Simulation summary

LDA gives CsFSrTe [P4/nmm] a theoretical band-gap energy of 1.00 eV. SCAN+rVV10 gives Ir2Ti(010) surface [Cmmm] (5.9 Å thick) (remark: doubtful: it includes the strain energy of another functional's geometry) an E_surf of 3.62 J m-2. PBEsol predicts that the (010) surface of Cu2CdGeS3Te [Cm] (4.0 Å film) has an E_vac − E_CBM of 4.37 eV. vdW-DF-C09 gives HfTi7N4 [Imm2] a theoretical band-gap energy of 0.00 eV. HSE06 gives a neutral As-on-P antisite in In2BPAs2 [Imm2] (30-atom cell) a density of electronic states g(E) within roughly 0.4 eV on either side of the Fermi level of 0.018 states/eV per atom. r2SCAN gives Pb_Nb in NbPdSi [Pnma] (dopant: Pb, 12.5%) an a-axis lattice constant of 6.526 Å, a b-axis lattice constant of 3.811 Å, a lattice parameter c of 7.495 Å, an avg. dopant–NN distance (13 neighbors) of 2.987 Å and a per-atom volume change ΔV/V0 of 3.122 %. r2SCAN+rVV10 gives a neutral Na vacancy in NaFeAlH6 [P312] (72-atom cell, from the pure elements) (remark: doubtful: it includes the strain energy of another functional's geometry) a defect formation energy of 2.55 eV. PBEsol gives Hf_Co in Co2Si2Zr [I4/mmm] (substitution level 1/10) a density of electronic states g(E) within roughly 0.4 eV on either side of the Fermi level of 0.566 states/eV per atom.